Computed values

| compound | space group | method | result | experiment |
|---|---|---|---|---|
| MgBe19S20 | Cc, monoclinic | r2SCAN | mass per unit volume 2.23 g/cm3; E_coh 4.48 eV/atom | - |
| AlW6N9 | P6_3/mcm, hexagonal | r2SCAN | mass per unit volume 12.40 g/cm3; E_hull (compound itself excluded from the hull) 77 meV per atom; E_coh 6.50 eV/atom; Fermi-level density of states 0.15 per eV per atom | - |
| Y3AuO6 | P-1, triclinic | r2SCAN | mass per unit volume 6.86 g/cm3; E_hull (compound itself excluded from the hull) -27 meV per atom; E_coh 6.29 eV/atom | - |
| GdAlO3 perovskite | Pnma | r2SCAN | mass per unit volume 7.44 g/cm3; E_hull (compound itself excluded from the hull) -20 meV per atom; E_coh 6.81 eV/atom | density 7.44 g/cm³ (perovskite) |
| Sc3CO2 | Cmcm, orthorhombic | r2SCAN | mass per unit volume 4.16 g/cm3; E_hull (compound itself excluded from the hull) 289 meV per atom; E_coh 6.50 eV/atom; Fermi-level density of states 0.26 per eV per atom | - |
| RbNaAl2Si2 | Pmma, orthorhombic | r2SCAN | mass per unit volume 2.40 g/cm3; E_hull (compound itself excluded from the hull) 16 meV per atom; E_coh 3.17 eV/atom; Fermi-level density of states 0.15 per eV per atom | - |
| FeNbO4 | Pmma | r²SCAN+U | mass per unit volume 4.71 g/cm3; E_hull (compound itself excluded from the hull) 86 meV per atom | - |
| SnSb2Te4 | R-3m, rhombohedral | r2SCAN | mass per unit volume 6.15 g/cm3; E_hull (compound itself excluded from the hull) 1 meV per atom; E_coh 2.66 eV/atom | density 6.493 g/cm³ (trigonal, calculated from lattice parameters) |
| Hf5Sn2B8 | P-6m2, hexagonal | r2SCAN | mass per unit volume 10.80 g/cm3; E_hull (compound itself excluded from the hull) 33 meV per atom; E_coh 6.73 eV/atom; Fermi-level density of states 0.12 per eV per atom | - |
| Na2Ba5Mg3H18 | R-3, rhombohedral | r2SCAN | mass per unit volume 3.24 g/cm3; E_hull (compound itself excluded from the hull) 50 meV per atom; E_coh 2.59 eV/atom | - |
| Y5Sb4 | Cmce, orthorhombic | r2SCAN | mass per unit volume 6.06 g/cm3; E_hull (compound itself excluded from the hull) 45 meV per atom; E_coh 4.64 eV/atom; Fermi-level density of states 0.57 per eV per atom | - |
| ZrRu3Al2 | P-3m1, trigonal | SCAN | mass per unit volume 8.56 g/cm3; Fermi-level density of states 0.59 per eV per atom | - |